Simulation summary

With optB86b-vdW on r2SCAN geometries, we obtain for a Cu dopant on a Si site in cubic Mo3Si (Pm-3n, #223) (rich limits from the elemental reference phases or the onset of spontaneous vacancy formation, neglecting secondary compound phases) (remark: not checked against measurements) a dissolution energy of Cu from bulk Cu (Mo-rich) of 0.17 eV and a dissolution energy of Cu from bulk Cu (Si-rich) of 1.40 eV.
With DFT (r2SCAN), we obtain for Nb on Mo's site in Mo2C (Pbcn) (remark: not checked against measurements) a dissolution energy of Nb with elemental bulk Nb and Mo as reference states of -0.80 eV.
Calculations on Cr on W's site in W (Pm-3n) (the lowest of the inequivalent sites) with PBEsol on r2SCAN geometries (remark: not checked against measurements) yield a dissolution energy of Cr, referenced to bulk Cr of 0.27 eV.
With DFT (r2SCAN), we obtain for a Mn dopant on a Nb site in trigonal Nb2N (P-31m, #162) (remark: not checked against measurements) a dissolution energy of Mn with elemental bulk Mn and Nb as reference states of 1.30 eV.
With RPBE on r2SCAN geometries, we obtain for a Sc dopant on a Hf site in hexagonal HfB2 (P6/mmm, #191) (rich limits from the elemental reference phases or the onset of spontaneous vacancy formation, neglecting secondary compound phases) (remark: not checked against measurements; may not be converged with the cell's size) a dissolution energy of Sc from bulk Sc (Hf-rich) of -0.05 eV and a dissolution energy of Sc from bulk Sc (B-rich) of -2.98 eV.
Calculations on B trapped at a vacancy of N in cubic WN (Pm-3m, #221) (6 W around B, vacancy creation plus B insertion, α-boron and elemental N reservoirs) with r2SCAN+rVV10 on rescaled r2SCAN geometries (remark: not checked against measurements; a site further from the vacancy may bind it more) yield a solution energy E_sol excluding zero-point energy of 3.02 eV.
With PBEsol on r2SCAN geometries, we obtain for Mo on Ta's site in TaN (P-62m) (the lowest of the inequivalent sites) (remark: not checked against measurements; may not be converged with the cell's size) a dissolution energy of Mo with elemental bulk Mo and Ta as reference states of 1.66 eV.
With r2SCAN on r2SCAN+rVV10 geometries, we obtain for one Kr atom in a-Al3O3N (site of lowest insertion energy in one supercell, nearest atom of the unperturbed glass 2.48 Å from its center, tightest contact Kr–O 2.75 Å) (remark: not checked against measurements; a learned potential made the glass) a dissolution energy (referenced to the free gas, negative if favorable) of 1.96 eV.